Zr2Br3ClI4 (P1) | r2SCAN+D3(BJ) | direction-averaged hole mass m_h (harmonic mean): 0.756 m_0 | formation energy referenced to the C2/c phases of ZrBr2I2 and ZrCl2I2: 0.621 meV atom⁻¹
L12 TiPt3 (Pm-3m) | HSE06 hybrid DFT | N(E) within ~0.2 eV of E_F: 0.173 states/eV per atom | average electron speed at the Fermi level: 4.056 10⁵ m/s
GeBi4STe6 (P-3m1), Cl substituting for Te (site 3 of 3), 1 in 18 | SCAN (remark: doubtful: it includes the strain energy of another functional's geometry) | substitutional energy: -0.41 eV
NaBa2O6I (I4/mmm), F substituting for O, 1 in 18 | SevenNet-l3i5+D3(BJ) (machine-learned potential) | substitutional energy: -1.55 eV
RhCa2 (I4/mcm), neutral Ca monovacancy (V_Ca), 24-atom cell, Ca-rich | HSE06 hybrid DFT (remark: doubtful: it includes the strain energy of another functional's geometry) | energy of formation: 1.92 eV
Au4Pt5 (I4/mmm), neutral Pt monovacancy (V_Pt) (next to 6 Au and 6 Pt), 27-atom cell | HSE06 hybrid DFT | N(E) within ~0.4 eV of E_F: 0.598 states/eV per atom
FeF2 (C2/m), (1 1 0)-oriented surface, 6.5 Å film | HSE06 hybrid DFT (remark: not the ground state) | E_vac − E_VBM: 5.45 eV
Hf3Ti2S4Se6, neutral Hf-on-Ti antisite (next to 4 S and 2 Se) in a sheet, 30-atom cell | HSE06 hybrid DFT | calculated widest band gap in the vicinity of the Fermi level: 1.022 eV | calculated gap between the highest occupied and lowest unoccupied levels: 1.022 eV
In5Se (Cm) | DFT (PBEsol) | mean atomic volume: 26.3 Å³/atom
Zn3MgSr4 (Pmm2), La atom occupying a Sr lattice site (La_Sr) (next to 2 Mg and 5 Zn), 1 in 16 | DFT (PBEsol) | N(E) within ~0.4 eV of E_F: 0.952 states/eV per atom
Cu3Au (I4/mmm) | r2SCAN+SOC | N(E) within ~0.4 eV of E_F: 0.288 states/eV per atom
BiSb2Te3 (P-3m1) | HSE06+D3(BJ) | calculated gap between the highest occupied and lowest unoccupied levels: 0.026 eV